Compound; Functional; Remark; Result
a-Sr-Zr-O (cation ratio Sr:Zr = 50:50); r²SCAN+rVV10; a learned potential made the glass; "average Z*(O) -2.37 e; average Z*(Sr) 2.51 e; average Z*(Zr) 4.61 e"
amorphous H37B36Si27 at 2.069 g/cm³; r²SCAN+rVV10; a learned potential made the glass; "average Z*(B) -0.08 e; average Z*(H) -0.42 e; average Z*(Si) 0.71 e"
amorphous Al75Hf10Zr10La5 oxide; r²SCAN+rVV10; a learned potential made the glass; "average Z*(Al) 2.82 e; average Z*(Hf) 4.66 e; average Z*(La) 4.02 e; average Z*(O) -2.03 e; average Z*(Zr) 4.59 e"
amorphous arsenic-selenium (8 at.% As and 92 at.% Se); r²SCAN+rVV10; a learned potential made the glass; "average Z*(As) 1.58 e; average Z*(Se) -0.14 e"
a-Si27.8B7.9Al5.8O23.4N35.1; r²SCAN+rVV10; a learned potential made the glass; "average Z*(Al) 2.80 e; average Z*(B) 2.00 e; average Z*(N) -2.20 e; average Z*(O) -1.87 e; average Z*(Si) 3.20 e"
a-ITO (In:Sn = 73:27); r²SCAN+rVV10; a learned potential made the glass; "average Z*(In) 3.31 e; average Z*(O) -2.13 e; average Z*(Sn) 4.00 e"
amorphous Nb60Ti19Hf13Zr8 oxide; r²SCAN+rVV10; a learned potential made the glass; "average Z*(Hf) 5.65 e; average Z*(Nb) 6.18 e; average Z*(O) -2.54 e; average Z*(Ti) 4.96 e; average Z*(Zr) 5.57 e"
amorphous Zn-doped Ga2O3 (24 cation % Zn); r²SCAN+rVV10; a learned potential made the glass; "average Z*(Ga) 2.89 e; average Z*(O) -1.96 e; average Z*(Zn) 2.12 e"
amorphous Zn62In20Ga13Sn5 oxide; r²SCAN+rVV10; a learned potential made the glass; "average Z*(Ga) 2.90 e; average Z*(In) 3.17 e; average Z*(O) -2.07 e; average Z*(Sn) 3.97 e; average Z*(Zn) 2.12 e"
amorphous Y/Ti-doped HfO2 (11 cation % Y and 9 cation % Ti); r²SCAN+rVV10; a learned potential made the glass; "average Z*(Hf) 4.97 e; average Z*(O) -2.49 e; average Z*(Ti) 4.73 e; average Z*(Y) 3.96 e"
amorphous Si83Sr17 oxynitride with 67% N; r²SCAN+rVV10; a learned potential made the glass; "average Z*(N) -2.31 e; average Z*(O) -1.96 e; average Z*(Si) 3.10 e; average Z*(Sr) 2.52 e"
a-IGTO (In:Sn:Ga = 60:35:5); r²SCAN+rVV10; a learned potential made the glass; "average Z*(Ga) 3.00 e; average Z*(In) 3.31 e; average Z*(O) -2.12 e; average Z*(Sn) 4.02 e"